Calculated properties

Within rev-vdW-DF2//r²SCAN+rVV10, the removal of one surface atom as CH4(g) on 4H-SiC(11-20) with 14.9 H per nm² adsorbed onto the initially bare surface (1.07 nm² cell) (remark: not checked against measurements; an upper bound) is found to have a lowest-energy removal cost among the sites examined, any ligands taken off the surface of 4.67 eV.

Within rev-vdW-DF2//r²SCAN+rVV10, the removal of one surface atom as GeBr(g) on Ge(110), with one H on each top Ge atom, after replacing 6.6 H per nm² by Br (1.36 nm² cell) (remark: not checked against measurements; an upper bound) is found to have a lowest-energy removal cost among the sites examined, any ligands taken off the surface of 3.21 eV.

The removal of one surface atom as SiBr4(g) on initially bare Si(100), with buckled dimers (p(2×2)), after adsorbing 6.8 HBr per nm² (1.18 nm² cell) was studied in RPBE//r²SCAN+rVV10 (remark: not checked against measurements; a rebuilt layer, which a real surface needn't reach; an upper bound), where its lowest-energy removal cost among the sites examined, any ligands taken off the surface equals 1.42 eV.

Within rev-vdW-DF2//r²SCAN+rVV10, the removal of one surface atom as GaF3(g) on GaN(0001), with OH on three in four of the top Ga atoms and H2O on the rest, after adsorbing 5.7 HF per nm² (1.05 nm² cell) (remark: not checked against measurements; a rebuilt layer, which a real surface needn't reach; an upper bound; the polar slab has an unscreened field; the starting surface has a lower form) is found to have a lowest-energy removal cost among the sites examined, any ligands taken off the surface of 2.84 eV.

The removal of one surface atom as Rh(g) on initially clean Rh(111) after adsorption of 12.1 S atoms per nm² (0.75 nm² cell) was studied in rev-vdW-DF2//r²SCAN+rVV10 (remark: not checked against measurements; a rebuilt layer, which a real surface needn't reach; an upper bound; r2SCAN+rVV10's magnetism here may be an artefact), where its lowest-energy removal cost among the sites examined, any ligands taken off the surface equals 6.71 eV.

Within RPBE//r²SCAN+rVV10, the removal of one surface atom as CBr2(g) on diamond(100)-(2×1), with one H on each dimer atom, after replacing 11.9 H per nm² by Br (1.01 nm² cell) (remark: not checked against measurements; a rebuilt layer, which a real surface needn't reach; an upper bound) is found to have a lowest-energy removal cost among the sites examined, any ligands taken off the surface of 3.71 eV.

Within HSE06//r²SCAN+rVV10, the removal of one surface atom as PBr3(g) on Br-covered InP(110) at a coverage of 4.1 Br atoms/nm², starting from the clean surface (1.47 nm² cell) (remark: not checked against measurements; a rebuilt layer, which a real surface needn't reach; an upper bound) is found to have a lowest-energy removal cost among the sites examined, any ligands taken off the surface of 5.55 eV.